First-principles data

DFT-r2SCAN run on tetragonal Y₂PdAu₃Ga₄ (P4̄m2, tetragonal) finished: distance between the nearest gold and gallium atoms = 2.48 angstrom, distance between the nearest palladium and gallium atoms = 2.53 angstrom, distance between the nearest yttrium and gold atoms = 3.23 angstrom
r2SCAN+rVV10 run on hexagonal Na₂TaNbTe₄ (P6̄m2, hexagonal) finished: electron effective mass = 0.54 mₑ